DFT results

| crystal | space group | case | method | A_iso(¹³C) [MHz] | b(¹³C) (where A∥ = a + 2b) [MHz] | net spin within the atom's Voronoi cell [electrons] |
|---|---|---|---|---|---|---|
| 4H-silicon carbide | - | Ti(Si)–N(C) complex, 4H polytype, charge 0, spin 1/2, on the hexagonal site of C and the quasi-cubic site of Si, about Cs symmetry, nucleus: C with 3 Si at 1.83 to 1.85 Å and 1 Ti at 2.02 Å, 2.02 Å from the atom with the most spin, mean of 2 alike | PBEsol on HSE06 geometries | -6.60 | 0.38 | 0.005 |
| C | Fd-3m | Mo on C's site, charge -1, spin 1/2, about D2d symmetry, nucleus: C with 4 C at 1.52 to 1.54 Å, 5.06 Å from the atom with the most spin, mean of 4 alike | PBEsol on HSE06 geometries | 3.62 | 0.15 | 0.002 |